GaAsO₄ [C222₁, orthorhombic]
functional: r2SCAN
ρ_calc: 3.90 g/cm3
formation energy with respect to competing phases: 13 meV/atom
cohesive energy (E_coh): 4.43 eV/atom
experiment: GaAsO4 (hexagonal, P3121): density 4.2 g/cm³